We ran DFT-PBEsol on Zr2WVO8 (space group Cmmm) (remark: without LO-TO splitting) and found that its ω_max(Γ) is 774 cm^-1. When Cu2GaAlO4 (space group P-3m1) is calculated with DFT-r2SCAN (remark: without LO-TO splitting), the ω_max(Γ) is 795 cm^-1. When ordered Cd0.5Hg0.5Se (space group P-4m2) (under biaxial strain of -0.5% in the (001) plane) is calculated with WC (remark: without LO-TO splitting), the ω_max(Γ) is 188 cm^-1. We ran MACE-MPA-0 (machine-learned potential) on PbHgSSe (space group P4/mmm) (remark: without LO-TO splitting) and found that its ω_max(Γ) is 113 cm^-1.